DFT-r2SCAN run on IrLa₂Zn [P2₁/m], Ir-193 Mossbauer data finished: isomer shift against Ir metal (Ir) = 2.17 mm/s
DFT-r2SCAN run on IrY₃ [Pnma], Ir-193 Mossbauer data finished: isomer shift against Ir metal (Ir) = 2.64 mm/s
DFT-r2SCAN run on La2Fe3IrGe4 [P-4m2], 193Ir Mössbauer spectrum finished: isomer shift against Ir metal (Ir) = -0.22 mm/s
DFT-r2SCAN run on Ge₂IrNi [P2₁/m], Ir-193 Mossbauer data finished: isomer shift against Ir metal (Ir) = -0.33 mm/s
DFT-r2SCAN run on CaGaIr [Pnma], Ir-193 Mossbauer data finished: isomer shift against Ir metal (Ir) = 0.87 mm/s
DFT-r2SCAN run on AuIrZr₄ [F4̄3m], Ir-193 Mossbauer data finished: isomer shift against Ir metal (Ir) = 2.61 mm/s
DFT-r2SCAN run on Ge₄IrRh [C2/c], Ir-193 Mossbauer data finished: isomer shift against Ir metal (Ir) = 0.37 mm/s
DFT-r2SCAN run on IrNiO₄ [Cmmm], Ir-193 Mossbauer data finished: isomer shift against Ir metal (Ir) = 0.70 mm/s
DFT-r2SCAN run on SrRuIrGa2 [I-4m2], 193Ir Mössbauer spectrum finished: isomer shift against Ir metal (Ir) = -0.13 mm/s
DFT-r2SCAN run on La4IrSn [P21/m], 193Ir Mössbauer spectrum finished: isomer shift against Ir metal (Ir) = 2.94 mm/s
DFT-r2SCAN run on Mg2IrH5 [I4mm], 193Ir Mössbauer spectrum finished: isomer shift against Ir metal (Ir) = 0.44 mm/s
DFT-r2SCAN run on AlIr₂TiY [I4̄m2], Ir-193 Mossbauer data finished: isomer shift against Ir metal (Ir) = 2.20 mm/s